Calculated properties

Ni6NbGe6 (P6/mmm, No. 191) was studied in DFT (r2SCAN), where its formation energy equals -0.3 eV per atom. Within TM, HfSnS4 (C2/m) is found to have a calculated E_gap of 0.4 eV. Ag2ZnF4 (Aem2) was studied in PET-MAD-S 1.6 (machine-learned potential) (remark: without LO-TO splitting), where its highest phonon wavenumber at q = 0 (without LO–TO splitting) equals 522 1/cm. Within hybrid DFT (HSE06), L12 Pt3Ag (Pm-3m) (+1% uniaxial strain along [110]) (remark: doubtful) is found to have a density of states N(E) averaged over approximately E_F ± 0.2 eV of 0.548 states/eV per atom. Within DFT (PBEsol), Ni2RhAl3 (P3m1) is found to have a density of states N(E) averaged over approximately E_F ± 0.2 eV of 0.575 states/eV per atom, a G_H of 70.37 GPa, a Hill-averaged Young's modulus of 183.3 GPa, a stiffness matrix element C11 of 243.8 GPa, a stiffness matrix element C12 of 117.6 GPa and a stiffness matrix element C13 of 83.93 GPa. Within rev-vdW-DF2, TaMo3Se6Te2 (Cm) is found to have a density of states N(E) averaged over approximately E_F ± 0.4 eV of 0.341 states/eV per atom. Within vdW-DF, Sr2Si3O8 (C2/m, No. 12) is found to have a calculated E_gap of 3.9 eV. SnGe (Amm2, No. 38) (-1% uniaxial deformation along [100]) was studied in DFT (LDA), where its density of states N(E) averaged over approximately E_F ± 0.2 eV equals 0.374 states/eV per atom and its uniaxial tensile stress (negative in compression) equals -1.103 GPa. Within DFT (LDA), Zn3Pb3S2Se4 (P-3m1, No. 164) (remark: doubtful: it includes the strain energy of another functional's geometry) is found to have a formation energy of -0.4 eV per atom. Within hybrid DFT (HSE06), GaHg2CuSe4 (Aem2, No. 39) is found to have a calculated E_gap of 0.4 eV. Within optB88-vdW, a nanosheet of potassium oxide (in the Tl2O lattice) (remark: without LO-TO splitting) is found to have a highest phonon wavenumber at q = 0 (without LO–TO splitting) of 413 1/cm. Ag2Co5Ir (Amm2, No. 38) was studied in DFT (PBEsol), where its length of lattice vector a equals 4.197 angstrom, its lattice constant b equals 5.428 angstrom, its lattice constant c equals 8.879 angstrom, its calculated density equals 11.54 g/cm³, its average distance from each atom to its closest neighbor equals 2.466 angstrom and its minimum first-shell coordination distance d_min of Co equals 2.380 angstrom.